crystal, method, remark, shortest adatom–Mo bond length at the saddle point of the hop with the lowest activation energy [Å], height above the topmost atom of the clean surface at the saddle point of the lowest-barrier hop [Å], Bader partial charge at the lowest-barrier hop's transition state [e], magnitude of the Hirshfeld atomic spin population N↑ − N↓ of the adatom at the easiest hop's saddle point [μB]
Sn adatom on Mo(211), r2SCAN+rVV10, the slab's magnetism may be an artefact, 2.80, 1.60, -0.19, 0.01